First-principles data

Calculations on BeNF7 (Cmc21) with optB86b-vdW yield a ρ of 2.33 g/cm3 and a ΔE vs. competing phases of 23 meV atom⁻¹.
With r2SCAN+U, we obtain for rutile-type CrO₂ a ρ of 4.90 g/cm3, a ΔE vs. competing phases of -36 meV atom⁻¹ and a density of states at the Fermi energy of 0.14 per eV per atom. As measured, CrO2 (P42/mnm) has a density of 4.83 g/cm³ (rutile).
With r2SCAN meta-GGA, we obtain for Pt7Zn (Fm-3m) a ρ of 19.60 g/cm3, a ΔE vs. competing phases of -18 meV atom⁻¹ and a density of states at the Fermi energy of 1.30 per eV per atom.
With r2SCAN meta-GGA, we obtain for PtMg₂Li (Fm-3m) a ρ of 6.41 g/cm3, a ΔE vs. competing phases of -48 meV atom⁻¹, an E_coh of 3.32 eV per atom and a density of states at the Fermi energy of 0.35 per eV per atom.
Calculations on Pb₁₃Ca₄NaSb₂ (P4/m) with r2SCAN meta-GGA yield a ρ of 8.77 g/cm3, a ΔE vs. competing phases of 56 meV atom⁻¹, an E_coh of 2.92 eV per atom and a density of states at the Fermi energy of 0.47 per eV per atom.
With r2SCAN+rVV10, we obtain for TlK₂Cl₃ (Cmmm) a ρ of 4.06 g/cm3, a ΔE vs. competing phases of 21 meV atom⁻¹ and an E_coh of 3.26 eV per atom.
With r2SCAN meta-GGA, we obtain for Mg4Sb2O9 (P-3c1) a ρ of 4.98 g/cm3, a ΔE vs. competing phases of -13 meV atom⁻¹ and an E_coh of 4.87 eV per atom.
With r2SCAN+rVV10, we obtain for CrCsI₃ (Pm-3m) a ρ of 5.06 g/cm3, a ΔE vs. competing phases of 12 meV atom⁻¹, an E_coh of 2.86 eV per atom and a density of states at the Fermi energy of 0.17 per eV per atom.
Calculations on ThBC (Cmcm) with r2SCAN meta-GGA yield a ρ of 9.61 g/cm3, a ΔE vs. competing phases of 52 meV atom⁻¹, an E_coh of 7.11 eV per atom and a density of states at the Fermi energy of 0.54 per eV per atom. When ThBC (P4122) is measured, the density is 9.47 g/cm³ (from unit cell).
With r2SCAN meta-GGA, we obtain for NiWB₂ (Pnma) a ρ of 12.03 g/cm3, a ΔE vs. competing phases of 33 meV atom⁻¹ and a density of states at the Fermi energy of 0.22 per eV per atom.
With DFT (PBEsol), we obtain for YCo2B2C (I4/mmm) a ρ of 6.39 g/cm3 and a density of states at the Fermi energy of 0.62 per eV per atom.
Calculations on Lu₂PClF (P-3m1) with r2SCAN+rVV10 yield a ρ of 7.42 g/cm3, a ΔE vs. competing phases of 84 meV atom⁻¹, an E_coh of 5.55 eV per atom and a density of states at the Fermi energy of 0.25 per eV per atom.
Calculations on Cu₄Ba₂Li₅ (R3m) with r2SCAN meta-GGA yield a ρ of 3.40 g/cm3, a ΔE vs. competing phases of 24 meV atom⁻¹, an E_coh of 2.51 eV per atom and a density of states at the Fermi energy of 0.55 per eV per atom.
Calculations on CoThSi (I4₁md) with DFT (PBEsol) yield a ρ of 9.49 g/cm3 and a density of states at the Fermi energy of 0.94 per eV per atom.
Calculations on Li₂Si₃O₇ (Pbcm) with r2SCAN+rVV10 yield a ρ of 2.47 g/cm3, a ΔE vs. competing phases of 4 meV atom⁻¹ and an E_coh of 6.04 eV per atom.
Calculations on SbOF (P2₁) with r2SCAN+rVV10 yield a ρ of 5.31 g/cm3 and an E_coh of 4.07 eV per atom.
Calculations on ordered Zr₀.₅Ti₀.₅O₂ (Pnc2) with r2SCAN meta-GGA yield a ρ of 4.95 g/cm3, a ΔE vs. competing phases of 35 meV atom⁻¹ and an E_coh of 7.12 eV per atom. When Zr0.5Ti0.5O2 (orthorhombic, Pbcn) is measured, the density is 5.06 g/cm³.
Calculations on InYb₃P (P4/mmm) with r2SCAN meta-GGA yield a ρ of 7.94 g/cm3, a ΔE vs. competing phases of 84 meV atom⁻¹, an E_coh of 3.28 eV per atom and a density of states at the Fermi energy of 1.00 per eV per atom.
Calculations on HgZrSc (I4mm) with DFT (PBE) yield a ρ of 8.30 g/cm3, a ΔE vs. competing phases of 35 meV atom⁻¹, an E_coh of 3.76 eV per atom and a density of states at the Fermi energy of 0.64 per eV per atom.
With r2SCAN meta-GGA, we obtain for BeIr₂B₂ (I4/mmm) a ρ of 12.67 g/cm3, an E_coh of 6.24 eV per atom and a density of states at the Fermi energy of 0.074 per eV per atom.
With DFT (PBE), we obtain for ZnPt₃Ni₂H₂ (P4/mmm) a ρ of 14.61 g/cm3, a ΔE vs. competing phases of 71 meV atom⁻¹, an E_coh of 4.09 eV per atom and a density of states at the Fermi energy of 0.78 per eV per atom.
Calculations on Tl2ScSe2 (R-3m) with DFT (PBE) yield a ρ of 7.30 g/cm3, a ΔE vs. competing phases of 46 meV atom⁻¹, an E_coh of 3.64 eV per atom and a density of states at the Fermi energy of 0.33 per eV per atom.
With r2SCAN meta-GGA, we obtain for MgCu₃S₈ (P2/m) a ρ of 3.81 g/cm3, an E_coh of 3.46 eV per atom and a density of states at the Fermi energy of 0.447 per eV per atom.
Calculations on β-ZrNBr with r2SCAN+D4 yield a ρ of 5.41 g/cm3 and a ΔE vs. competing phases of -181 meV atom⁻¹.